{"formula": "Ti2PtCu", "sg": "P4mm", "xc": "DFT (PBEsol)", "density [g/cm³]": 10.05, "mean distance to the nearest neighbour [Å]": 2.610, "lattice constant a [Å]": 3.165, "lattice constant c [Å]": 5.847, "mean distance from the Pt site to its 14 nearest neighbours [Å]": 2.837}
{"formula": "FePt2Ni9", "sg": "P4/mmm", "case": "-1% uniaxial strain along [001]", "xc": "DFT-LDA", "net magnetic moment [μB/atom]": 0.73}
{"formula": "molybdenum sulfide selenide (MoSeS)", "sg": "C2/m", "case": "+2% biaxial strain in the (100) plane", "xc": "r²SCAN+D3(BJ)", "volume [Å³/atom]": 19.9}
{"formula": "Re3Ga", "sg": "Cmcm", "xc": "DFT (PBEsol)", "density of states within about 0.2 eV of the Fermi level [states/eV per atom]": 0.550}